Computed values

HISS run on Mg2IrInO6 (R3), neutral Ir interstitial, 40-atom cell (remark: not the ground state) finished: computed gap between filled and empty levels = 1.323 eV, net spin moment of the cell = 3 μB, largest spin moment on one atom = 0.629 μB
r2SCAN run on CoTi₄Zr (P4/mmm), (110) surface plane, 8.4 Å film (remark: doubtful) finished: work function = 4.04 eV
PBEsol run on Ga₂InB₂P₅ (R3m) finished: shear modulus (Hill average) = 53.90 GPa, Young's modulus (Hill average) = 135.8 GPa, elastic constant C11 = 151.4 GPa, elastic constant C12 = 55.31 GPa, elastic constant C13 = 52.59 GPa, elastic constant C33 = 240.3 GPa
HSE06 run on NaBaIrH6 (F-43m), Mn substituting for Ir, 1 in 4 finished: net spin moment of the cell = 2 μB, largest spin moment on one atom = 2.125 μB
HSE12 run on Ga₂InAs₂Sb (I4̄m2), (100) surface plane, 8.4 Å film finished: computed smallest direct gap = 1.465 eV
HSE06 run on MoW₆ (I4/mmm), (100) surface plane, 7.9 Å film (remark: doubtful: it includes the strain energy of another functional's geometry) finished: surface energy = 4.56 J/m2
HSE06+D3(BJ) run on Pt3Sn2SeS9 (Cm), sheet, 2 layers (remark: doubtful) finished: electron affinity = 4.60 eV
HSE06 run on ScRb₂SbTe₄ (P2/m) finished: volume = 35.8 Å³/atom
HSE06 run on GaPdRu₂Sc₄ (R3̄m), (112̄0) surface plane, 4.5 Å film (remark: doubtful: it includes the strain energy of another functional's geometry) finished: surface energy = 1.52 J/m2
PBEsol run on Y5HfN6 (C2/m), (010) surface, 15.2 Å film finished: computed band gap = 0.00 eV
PBEsol run on ScYCS (R3m), Zr dopant on an Y site, 1 in 13 finished: computed gap between filled and empty levels = 0.000 eV
HISS run on AlFeLa₂O₆ (I4/m), (100) surface plane, 10.8 Å film (remark: not the ground state; doubtful: the result may have an error that comes from the set-up or the analysis) finished: largest spin moment on one atom = 4.197 μB
vdW-DF run on Zn₃CuAu₂Sc₃ (P6̄2m), (101̄0) surface plane, 12.2 Å film (remark: doubtful: it includes the strain energy of another functional's geometry) finished: surface energy = 1.57 J/m2
HSE06 run on Sn₆Ni₄Y (I4̄2m), (001) surface plane, 9.3 Å film finished: density of states within about 0.2 eV of the Fermi level = 0.419 states/eV per atom
PBEsol+D3(BJ) run on ordered K₁.₇₅Li₀.₂₅O (P4̄3m) (remark: doubtful: it includes the strain energy of another functional's geometry) finished: formation energy = -1.18 eV/atom
r²SCAN+SOC run on ordered LaGa₀.₈Al₀.₂ (P4/mmm), (101) surface plane, 7.3 Å film finished: density of states within about 0.2 eV of the Fermi level = 0.775 states/eV per atom
LDA run on SnIn₂AgAuCu (Pmm2) finished: density of states within about 0.4 eV of the Fermi level = 0.339 states/eV per atom, energy of mixing from Au2AgIn2Sn and Cu2AgIn2Sn in the P-4m2 structure = 4.840 meV/atom
PBEsol run on Al₂AgCuS₂Te₂ (P1) finished: volume = 23.4 Å³/atom
PBEsol run on Ni₃Pt₃Ti₂ (Pmmm) finished: density of states within about 0.4 eV of the Fermi level = 0.563 states/eV per atom
PBEsol run on Sn₄Fe₃ (C2/m) finished: density of states within about 0.4 eV of the Fermi level = 0.703 states/eV per atom, largest spin moment on one atom = 2.097 μB
r2SCAN run on In5Ga3As8 (R3), Pb substituting for Ga, 1 in 6 finished: lattice constant a = 10.33 Å, lattice constant c = 12.71 Å, mean distance from the doped site to its 4 nearest neighbours = 2.845 Å, change in volume per atom = 2.146 %
PET-OMat-S (machine-learned potential) run on Cs6AlSb3 (P21/m), (010) surface, 6.4 Å film finished: surface energy = 0.14 J/m2
LDA run on Cu₂AgPd₃ (P3̄m1), (101̄0) surface plane, 9.4 Å film finished: density of states within about 0.2 eV of the Fermi level = 0.590 states/eV per atom
TM run on Cu8In (I4/mmm), (110) surface, 11.0 Å film finished: density of states within about 0.2 eV of the Fermi level = 0.332 states/eV per atom
HSE06 run on A15 CoV₃, Au dopant on a Co site, 1 in 8 finished: substitution energy = 0.46 eV
optPBE-vdW run on La₂BaO₄ (Cmcm) finished: computed widest gap near the Fermi level = 2.773 eV, computed gap between filled and empty levels = 2.773 eV
HISS run on Co₂TmB₂C (I4/mmm) finished: computed band gap = 0.00 eV
r2SCAN run on PtNiRh₂Ge₂ (P4̄m2) finished: density = 11.05 g/cm³, mean distance to the nearest neighbour = 2.443 Å, mean distance from Pt to its 4 nearest neighbours = 2.485 Å, mean distance from Ni to its 4 nearest neighbours = 2.422 Å
RS-DDH run on SnTa₂O₆ (C2/c), Cr dopant on a Ta site, 1 in 8 finished: computed widest gap near the Fermi level = 1.223 eV, computed gap between filled and empty levels = 0.633 eV, net spin moment of the cell = 1 μB, largest spin moment on one atom = 1.950 μB
HSE06 run on MgTi2C (R-3m), neutral Mg-on-Ti antisite, 28-atom cell finished: density of states within about 0.4 eV of the Fermi level = 0.375 states/eV per atom
rev-vdW-DF2 run on anticotunnite dimagnesium silicide, Cu dopant on a Mg site (12-fold site), 1 in 16 finished: density of states within about 0.4 eV of the Fermi level = 0.235 states/eV per atom
HSE06 run on Nb3AsP2 (Fdd2), (100) surface, 3.6 Å film (remark: doubtful) finished: electron affinity = 4.09 eV